Computed values

HSE06 gives Ru_{B} in zinc-blende BP in F-43m, cubic (in the q = +1 charge state) (remark: from a small supercell, whose images affect the defect strongly) a nearest-neighbor Ru–P distance (4 P atoms) of 2.17 angstrom and a harmonic ruthenium–phosphorus stretch constant for the 4 closest phosphorus atoms of 17.7 eV/Å².